Calculated properties

| compound | symmetry | method | volume per atom [Å³/atom] |
|---|---|---|---|
| CdAs2 | P21/c | r²SCAN | 27.5 |
| Ta5Nb3Mn4In4 | I4mm, tetragonal | GGA-PBEsol | 16.6 |
| Cd2HgSe2Te | Imm2 | HSE | 31.1 |
| TiCr3C2N2 | C2/m | r²SCAN | 8.6 |
| Cu3Au3Ag2In6Sn2 | Fmm2 | PET-MAD-S 1.6 (machine-learned potential) | 19.9 |
| LaIn2BiSe4 | P2/m, monoclinic | PET-OMat-S (machine-learned potential) | 31.0 |
| Y2Ir6Al3B | P-6m2, hexagonal | r²SCAN | 16.1 |
| SrCaAuZn3 | Cm, monoclinic | r²SCAN | 22.2 |
| ordered InTe0.5Se0.5 | P6_3mc, hexagonal | HSE06+D3 | 33.4 |
| ZrIn3 | I4/mmm, tetragonal | GGA-PBEsol | 21.8 |
| MgAuZn2 | I-4m2, tetragonal | r²SCAN | 15.9 |
| La7Ac | Fm-3m | GGA-PBEsol | 34.8 |
| La3Ni2N3Sb2 | I4/mmm | HSE | 18.1 |
| ordered Hf0.5Ti0.5C | Pmmn, orthorhombic | PET-OMAD-S (machine-learned potential) | 11.1 |
| MgCd3Zn2Te3Se3 | Cm | GGA-PBEsol | 28.8 |
| Ge2ZnO2Br2 | P-1 | rev-vdW-DF2 | 19.0 |
| Y2Co3Al | R-3m, rhombohedral | PET-OMat-S (machine-learned potential) | 16.0 |
| Rb2ZrCl2I4 | C2/m | r²SCAN | 38.8 |
| Zr3ScCo8Al4 | Pm-3m, cubic | MACE-MPA-0 (machine-learned potential) | 13.7 |
| FrAgSnCl2F4 | C2, monoclinic | HSE | 26.7 |
| PbTaNbV2O11 | R3m, rhombohedral | GGA-PBEsol | 15.1 |
| CsRbMnI6 | F-43m, cubic | r2SCAN+rVV10 | 39.4 |
| SrAs2Se3S | P1 | r²SCAN | 28.9 |
| HfMo2Ga2 | P4/mbm, tetragonal | GGA-PBEsol | 15.9 |
| MoWPt4Ni3 | Cm, monoclinic | MACE-MPA-0 (machine-learned potential) | 14.1 |
| Ba2NiN2 | I4/mmm, tetragonal | HSE | 21.5 |
| Y2CN2O2 | P-3m1 | MACE-MPA-0 (machine-learned potential) | 14.3 |
| Ag3Cu2 | P-3m1, trigonal | EAM (force field) | 16.8 |
| ZnVO3 | Cmcm, orthorhombic | r²SCAN | 13.9 |
| Ba4C4BrCl | C2 | MACE-MPA-0 (machine-learned potential) | 27.2 |
| ordered PbTe0.5Se0.5 | Pmmm, orthorhombic | r2SCAN+rVV10 | 31.6 |
| SrMn2SiGe | Cmcm, orthorhombic | r²SCAN | 20.2 |